DFT results

We ran r²SCAN+rVV10 on HfCl4 adsorbed on a full inhibitor layer of butyltrihydroxysilane (bound by Si(nBu)(OH)3 + H* → SiC4H11O2* + H2O; 2.8 per nm²) on amorphous SiO₂ with 4.1×10¹⁴ OH/cm² (cell footprint 1.45 nm²) (remark: not checked against measurements; one patch of a glass that a learned potential made; the slab has a lower form) and found that its molecular adsorption energy (negative if bound) is -1.63 eV.